Computed values

| Compound | System | Method | Rh-Cl distance (breaking bond) [Å] | Rh-Cl Mayer bond order (breaking bond) | H-N distance (breaking bond) [Å] | H-N Mayer bond order (breaking bond) | Rh-N distance (forming bond) [Å] | Rh-N Mayer bond order (forming bond) |
|---|---|---|---|---|---|---|---|---|
| transition state for protolytic elimination of HCl from RhCl3 + (CH3)3CNH2 to form Rh((CH3)3CNH)Cl2 in the gas phase | on the singlet potential energy surface | ωB97X-D3(BJ) | 2.48 | 0.43 | 2.09 | 0.03 | 1.93 | 1.01 |